Calculated properties

GGA-PBEsol gives trigonal MoRu6Co3 (P3m1) a density of states within about 0.4 eV of the Fermi level of 1.032 states/eV per atom, a spin polarisation near the Fermi level of -8.21 % and a largest spin moment on one atom of 1.430 μB.
mBEEF predicts that a trigonal BaPdSbO6(11-20) slab (P312) (slab thickness = 7.9 Å) has a work function of 7.04 eV.
SevenNet-0+D3(BJ) (machine-learned potential) predicts that arsenic incorporated on the selenium sublattice (site 2 of 4) in triclinic CdZn5S2Se4 (P1) (1 in every 8 substituted) has a substitution energy of 1.49 eV.
HSE predicts that the (010) surface of ZrCoSi (P21/m) (5.7 Å film) (remark: doubtful: it includes the strain energy of another functional's geometry) has a surface energy of 2.62 J/m2.
revPBE0 gives a neutral vacant tin site in stannite MgCu2SnSe4 (simulation box of 32 atoms) (remark: doubtful: the moment doesn't fit the electron count, so bands are partly filled on this k-mesh) a computed widest gap near the Fermi level of 0.530 eV, a computed gap between filled and empty levels of 0.000 eV, a net spin moment of the cell of 1.75 μB and a largest spin moment on one atom of 0.155 μB.
HSE gives a cubic Fr2TlRhF6(110) slab (Fm-3m) (slab thickness = 13.1 Å) a computed smallest direct gap of 3.797 eV.
MACE-MPA-0 (machine-learned potential) gives N substituting for O (site 1 of 4) in BaCaSn2O6 (Pmn21) (1 in 24) a substitution energy of 4.92 eV.
r²SCAN gives a neutral Ga vacancy (6-fold site) in Y2Pd2Ga3 (C2/m) (28-atom cell) a density of states within about 0.4 eV of the Fermi level of 0.574 states/eV per atom.
GGA-PBEsol gives a neutral vacant titanium site (site 2 of 2) in rhombohedral Ti2VRuO6 (R3) (simulation box of 40 atoms) a density of states within about 0.4 eV of the Fermi level of 0.527 states/eV per atom, a spin polarisation near the Fermi level of 61.21 %, a net spin moment of the cell of 7.988 μB and a largest spin moment on one atom of 1.522 μB.
r2SCAN+D3(BJ)-ATM predicts that a rhombohedral CaLa2ZrO6(10-10) slab (R-3) (slab thickness = 5.2 Å) has an electron affinity of 1.59 eV.
AM05 predicts that germanium incorporated on the aluminum sublattice in tetragonal LaZn2Al2 (I4/mmm) (1 in every 10 substituted) (remark: doubtful: it includes the strain energy of another functional's geometry) has a substitution energy of -0.10 eV.
rVV10 predicts that chlorine incorporated on the sulfur sublattice in hexagonal In4Se3S (P63mc) (1 in every 6 substituted) has a substitution energy of 0.39 eV.
vdW-DF2 predicts that monoclinic NpSi2 (C2/c) has a density of states within about 0.4 eV of the Fermi level of 1.330 states/eV per atom and a largest spin moment on one atom of 3.530 μB.
GGA-PBEsol gives rhombohedral TiInNi2O6 (R3) a density of states within about 0.4 eV of the Fermi level of 0.305 states/eV per atom, a spin polarisation near the Fermi level of 37.44 %, a largest spin moment on one atom of 1.137 μB and an energy of mixing from InNiO3 and TiNiO3 in the R3c structure of 11.08 meV/atom.
GGA-PBEsol predicts that monoclinic Ta3Mo8 (C2/m) has a volume of 15.9 Å³/atom.
LDA gives tetragonal Sc3Zr (P4/mmm) (remark: doubtful: it includes the strain energy of another functional's geometry) a formation energy of 0.06 eV/atom.
HSE gives monoclinic Si3CSn2 (Cm) (remark: doubtful: it includes the strain energy of another functional's geometry) a formation energy of 0.30 eV/atom.
HSE predicts that In substituting for Ga (site 2 of 6) in Ga3P2As (P3m1) (1 in 24) has a computed widest gap near the Fermi level of 1.729 eV and a computed gap between filled and empty levels of 1.729 eV.
PBEsol+SOC gives tetragonal AgFeI4 (I-4) (remark: not the ground state; doubtful: the moment doesn't fit the electron count, so bands are partly filled on this k-mesh) a largest spin moment on one atom of 3.444 μB and a largest orbital moment on one atom, in size of 0.126 μB.
GGA-PBEsol predicts that the (010) surface of Ca2CdBi2 (Cmc21) (17.5 Å film) (remark: doubtful: the gap is so narrow that the bands may be crossed or inverted) has a computed smallest direct gap of 0.150 eV.
PBE0 predicts that monoclinic NaAgV2O4F4 (P2/c) has a computed widest gap near the Fermi level of 4.381 eV and a computed gap between filled and empty levels of 4.381 eV.
LDA gives a hexagonal FeCo5(10-10) slab (P-62m) (slab thickness = 11.1 Å) a density of states within about 0.2 eV of the Fermi level of 1.086 states/eV per atom, a spin polarisation near the Fermi level of -51.79 % and a largest spin moment on one atom of 2.462 μB.
LDA gives the (110) surface of Zr8C3N2 (C2/m) (11.1 Å film) (remark: doubtful: it includes the strain energy of another functional's geometry) a surface energy of 2.49 J/m2.
rev-vdW-DF2 predicts that a tetragonal HfTa3WC5(110) slab (I4mm) (slab thickness = 8.9 Å) (remark: doubtful: it includes the strain energy of another functional's geometry) has a surface energy of 1.86 J/m2.